Simulation summary

Compound, Space group, Functional, Remark, Energy of mixing from BaGaAlS4 and BaGaAlSe4 in the P4/nbm structure [meV/atom]
triclinic Ba2Ga2Al2Se5S3, #1, PBEsol+D3, doubtful: it includes the strain energy of another functional's geometry, 5.033